Simulation summary

compound	space group	case	method	remark	surface energy σ [J m-2]	measured
Pt<sub>5</sub>NiSi<sub>3</sub> (platinum nickel silicide)	Amm2	(010) slab, slab thickness = 5.6 Å	r2SCAN	doubtful: it includes the strain energy of another functional's geometry	1.7	-
Cu3Au-type Cu<sub>3</sub>Pt(111) surface	-	slab thickness = 10.6 Å	PET-OMat-S (machine-learned potential)	-	1.5	-
h-BN-type magnesium monoxide(10-10) surface	-	slab thickness = 9.1 Å	LDA	doubtful: it includes the strain energy of another functional's geometry	1.3	MgO (phase not stated): surface energy = 1.2 J/m² (single crystal, effective cleavage initiation energy, approximate mean, precracked and tested at 77 K, double-cantilever beam cleavage)
LiMgH<sub>3</sub> (lithium magnesium hydride)	R3c	(11-20) slab, slab thickness = 5.0 Å	PBE+D3	doubtful: it includes the strain energy of another functional's geometry	0.8	-
GaAlP2	P3m1	(11-20) surface, 9.6 Å film	PBE+D3(BJ)	-	1.0	-
Hg<sub>2</sub>P<sub>3</sub>Cl(001) surface	C2/c	slab thickness = 3.7 Å	PBE	doubtful: it includes the strain energy of another functional's geometry	0.4	-
hcp palladium(0001) surface	-	slab thickness = 6.8 Å	MEAM (force field)	-	1.4	Pd (fcc, Fm-3m): mean surface energy = 2.1 J/m²
TaMnGe<sub>4</sub> (tantalum manganese germanide)	C2/m	(100) slab, slab thickness = 12.2 Å	PET-OMat-S (machine-learned potential)	-	0.8	-
In<sub>2</sub>AlAs<sub>3</sub> (indium aluminum arsenide)	Imm2	(010) slab, slab thickness = 12.6 Å	LDA	doubtful: it includes the strain energy of another functional's geometry	0.7	-
ZnGeN2	R3m	(11-20) surface, 6.4 Å film	LDA	doubtful: it includes the strain energy of another functional's geometry	1.5	-
cubic barium dichloride(111) surface	-	slab thickness = 17.1 Å	PBEsol	-	0.2	-
ordered Mg<sub>0.5</sub>Zn<sub>0.5</sub>O(110) surface	P4/mmm	slab thickness = 8.5 Å	PBE+D3	doubtful: it includes the strain energy of another functional's geometry	1.3	-